{"formula": "rutile SnO2", "sg": "P4_2/mnm", "xc": "HSE06@PBE", "calculated band gap [eV]": 3.05, "experiment": "band gap 3.5 eV (approximate)"}
{"formula": "HfAsI", "sg": "P3m1", "case": "-1% biaxial strain in the (0001) plane", "xc": "PBE+D3(BJ)", "calculated band gap [eV]": 1.08}
{"formula": "In2Ga2SbP3", "sg": "Cmm2", "xc": "PBE+D3", "remark": "doubtful: so small a gap may close between the k-points", "calculated band gap [eV]": 0.05}
{"formula": "D022 Pd3Nb", "case": "under biaxial strain of +1.2% in the (100) plane", "xc": "DFT (PBE)", "calculated band gap [eV]": 0.00}
{"formula": "SnK4P2", "sg": "R-3m", "xc": "revTPSS", "calculated band gap [eV]": 0.00}
{"formula": "Cd2STe", "sg": "P3m1", "xc": "HSE06+D3(BJ)", "calculated band gap [eV]": 0.98}
{"formula": "MoWO6", "sg": "P2_1/m", "case": "under biaxial strain of +2% in the (001) plane", "xc": "DFT-LDA", "calculated band gap [eV]": 1.27}
{"formula": "B1 LiH", "xc": "GW (G0W0@PBE)", "calculated band gap [eV]": 4.81}